HCl adsorbed on bare β-Si3N4(10-10) (coverage 0.76 per nm², intact) was studied in r²SCAN+rVV10 (remark: at best metastable, as a reacted form is lower in r2SCAN+rVV10), where its min. d(Cl–Si), adsorbate Cl to surface Si equals 2.48 angstrom and its largest change in Cl-H bond length on adsorption equals 0.022 angstrom.
a free-standing (100) film of 5 cation layers cut from polar orthorhombic (Pmn21) HfO2 (indexed on a 3.4 × 5.1 × 3.8 Å cell, bare) was studied in r²SCAN+rVV10 (remark: not checked against measurements; the k-mesh can miss a band edge), where its depth of the bulk conduction band minimum below the mean vacuum level of the two faces equals 1.36 eV.
The reaction Mo(MeCp)(CO)2(NO) → Mo(MeCp)(CO)(NO)* + CO* (Mo(MeCp)(CO)2(NO) = dicarbonyl(methylcyclopentadienyl)(nitrosyl)molybdenum) on bare Ru(0001) (1.01 nm² cell, gas at 10 Pa) was studied in transition-state theory on rev-vdW-DF2//r²SCAN+rVV10 (remark: this method missed its lab check on sticking probabilities; a structure isn't fully relaxed), where its Arrhenius parameter E_a for the rate constant from the adsorbed state at 250 °C equals 0.51 eV, its log10 of the rate constant from the adsorbed state in s⁻¹ at 250 °C equals 8.8, its log10 of the rate constant of the reverse reaction in s⁻¹ at 250 °C equals 3.3 and its log10 of the reactive uptake coefficient at 250 °C equals 0.0.
Within RPBE//r²SCAN+rVV10, the etch step (*O)SiF3 + HF(g) + HF(g) → *OH + HF(g) + SiF4(g) (HF breaking the last Si-O back bond, with a second HF as the proton's relay; once the site has reacted with 1 HF) on amorphous SiO2 with 4.1 OH per nm² (at a site where one Si atom starts bonded to F at 1.56, F at 1.57, F at 1.57, O at 1.59 Å, 1.45 nm² cell) (remark: r2SCAN+rVV10 missed its lab check on barriers; one patch of a glass that a learned potential made; one site of one small amorphous model; the surface is metastable, as it has a lower form) is found to have a forward activation barrier starting from the adsorbed reactant of 1.60 eV, a transition state energy with respect to the separated reactants of 0.81 eV and an E_TS − E_products(ads) of 1.33 eV.
an intermediate formed when Rh(CH₂CHCH₂)₃ undergoes gas-phase ligand exchange with AlH₃ to yield RhH(CH₂CHCH₂)₂ and AlH₂(CH₂CHCH₂) (singlet spin state, old bonds retained alongside the new) was studied in ωB97X-D3(BJ), where its ΔS with respect to the free reactants at 298 K and 1 bar equals -152.7 J/(mol K), its Rh–Al distance for the extra bond between the two reactants equals 2.95 angstrom, its Mayer bond order for the additional inter-reactant Rh-Al bond equals 0.23 and its Hirshfeld fragment charge (first reactant) equals 0.20 e.
An O atom (bonded to 2 Ga and 1 Zn; 3.54 Å from the defect) at interstitial H (charge +1; as a hydroxyl; nearest metals Zn at 2.2 Å, Zn at 2.4 Å, In at 2.5 Å, Ga at 2.7 Å and Ga at 2.8 Å) in amorphous InGaZnO₄ (a-InGaZnO₄) was studied in DFT (r2SCAN) (remark: not checked against measurements; a learned potential made the glass; without the cell's charged background, about 0.2 eV higher per unit of positive charge; with the core hole its sign may differ), where its initial-state O 1s core-level binding energy shift relative to the O average in the defect-free film equals -0.13 eV and its O 1s binding energy shift in the initial-state approximation, relative to the same atom without the defect equals 0.09 eV.
neutral loss of OH on electron ionization of gaseous RhF(OH) (products: RhF⁺ + OH + 2 e⁻) was studied in ωB97M-V//ωB97X-D3(BJ) (remark: not checked against measurements), where its thermochemical threshold E_th(0 K) equals 12.46 eV.
Within DFT (PBEsol), a F interstitial defect in cubic zirconium nitride (ground-state configuration along the migration path) (remark: not checked against measurements) is found to have a relaxation volume ΔV_rel of 10.8 Å3.
A full inhibitor layer of FC6H4NH2 (bound by FC6H4NH2 → C6H5NF* + ½ H2) on bare Mo(110) (1.54 nm² cell, 2.6 molecules per nm²) was studied in r²SCAN+rVV10 (remark: this method missed its lab check on layers' densities and losses; the full layer is bonded otherwise than a lone molecule), where its mean energy of reaction per molecule equals -2.74 eV and its reaction energy for returning the most weakly bound molecule to the layer equals -2.01 eV.
Within DFT (r2SCAN), Si [Fd-3m] (in tension along [221], other stresses relaxed) is found to have a transverse strain perpendicular to the loading direction and to [11̄0] at 1% tensile strain of -0.3 %, a transverse strain perpendicular to the loading direction and to [11̄0] at 2.5% tensile strain of -0.7 %, a transverse strain perpendicular to the loading direction and to [11̄0] at 5% tensile strain of -1.3 %, a transverse strain perpendicular to the loading direction and to [11̄0] at 7.5% tensile strain of -2.0 %, a transverse strain perpendicular to the loading direction and to [11̄0] at 10% tensile strain of -2.6 % and a transverse strain perpendicular to the loading direction and to [11̄0] at 12.5% tensile strain of -3.3 %.
the gas-phase dissociative electron attachment e⁻ + HfI(NMe2)3 → Hf(NMe2)3 + I⁻ was studied in PBE0-D3(BJ)//ωB97X-D3(BJ) (remark: not checked against measurements), where its thermochemical threshold E_th(0 K) equals 1.29 eV.
Within ωB97M-V//ωB97X-D3(BJ), gaseous MoCl3I (name: trichloroiodomolybdenum) is found to have a multiplicity of the most stable spin state of 3.
Within ωB97M-V//ωB97X-D3(BJ), the gas-phase dissociative electron attachment e⁻ + InMe2(hfac) → InMe2 + hfac⁻ (hfac: hexafluoroacetylacetonato) (remark: not checked against measurements) is found to have a thermochemical threshold E_th(0 K) of 0.44 eV.
Within HISS, a Si dangling bond (backed by three C) with B in place of the Si near the interface of SiO2 on the polar faces of 4H-SiC (0.8 Å into the 4H-SiC from interface 1, the Si face, (0001), of 4H-SiC against SiO2) (remark: one site in one model; shallow levels aren't counted) is found to have a stable charge state across the 4H-SiC band gap of 0.00 e.
Within RPBE ΔSCF on r²SCAN+rVV10 geometries, a Cl atom (bonded to 3 Ir of the surface) of the adsorbed product of the step BCl3 → BCl2* + Cl* on bare Ir(111) (coverage 0.98 per nm²) (remark: not checked against measurements; the product may have lower forms) is found to have a Cl 2p3/2 CLS vs. B-bonded Cl in gas-phase BCl₃ (WF of the adsorbate-free surface added) of -2.59 eV.
Within binary-encounter-Bethe (BEB) theory on Hartree-Fock orbitals with an ωB97M-V threshold, gaseous GeOBr (name: bromooxogermanium) (remark: not checked against measurements; its ionization threshold is unsure) is found to have a maximum of the total ionization cross section σ_ion(E) for electron collisions of 8.03 Å² and an electron impact energy at maximum σ_ion of 68 eV.